## SF$_{4}$ adsorption complex on clean W(110), molecular adsorption, coverage 0.88 nm⁻²
r²SCAN+rVV10 results
remark: at best metastable, as a reacted form is lower in r2SCAN+rVV10
net atoms-in-molecules (Bader) charge on the adsorbate: -0.06 e
ΔΦ: -0.89 eV

## MoO$_{2}$I$_{2}$ adsorbed on C-precovered Mo(110) with 8.9 C atoms per nm², simulation cell of 1.12 nm² in the surface plane
rev-vdW-DF2 results
remark: the surface itself rearranges; the layer rearranges into a higher form than its reference, and a lower one may exist; it may split as it lands; the layer has a lower arrangement that the search missed; may include a further rebuilding of the surface
net QTAIM charge on the adsorbate: -1.87 e
Δφ on adsorption: -0.47 eV
highest harmonic vibrational frequency of the adsorbate: 607 1/cm

## atomic B on Ru(10$\bar{1}$5)
rev-vdW-DF2 results
net QTAIM charge on the adsorbate: -0.12 e
adsorbate-induced work function change, one adsorbate per 1.35 nm²: 0.06 eV
highest harmonic vibrational frequency of the adsorbate: 513 1/cm

## acetylacetone (enol) adsorbed on Si(111), with one CH3 on each top Si atom, molecular adsorption, coverage 0.87 nm⁻²
r²SCAN+rVV10 results
net atoms-in-molecules (Bader) charge on the adsorbate: -0.01 e
shift in the local vacuum level above the surface upon adsorption: -0.13 eV